Crystal	Symmetry	Case	Method	Remark	Highest zone-center phonon frequency [cm⁻¹]
RbAgTe (rubidium silver telluride)	P4/nmm	-	BEEF-vdW	without LO-TO splitting	96
NbWMoC<sub>3</sub> (niobium tungsten molybdenum carbide)	Cm	-	PBEsol	without LO-TO splitting	685
monoclinic Cu<sub>2</sub>SiS<sub>3</sub>	-	-	MACE-MPA-0 (machine-learned potential)	without LO-TO splitting	510
InSnO<sub>3</sub> (indium tin oxide)	P-31m	-	optPBE-vdW	without LO-TO splitting	656
intermetallic Ba<sub>2</sub>Y<sub>2</sub>LiAg<sub>3</sub>	I4mm	-1.5% axial strain along [001] at fixed cross-section	MACE-MPA-0 (machine-learned potential)	without LO-TO splitting	280
Mn<sub>2</sub>CaSi<sub>2</sub>N	I4/mmm	-	MACE-MPA-0 (machine-learned potential)	not the ground state; without LO-TO splitting	780
intermetallic MgPt<sub>2</sub>Al	P4/mmm	at the lattice parameters of MgAu<sub>2</sub>Al	PET-OMAD-S (machine-learned potential)	without LO-TO splitting	254
ordered Sc<sub>0.6</sub>In<sub>0.2</sub>Al<sub>0.2</sub>N	R3m	-	PBEsol	without LO-TO splitting	680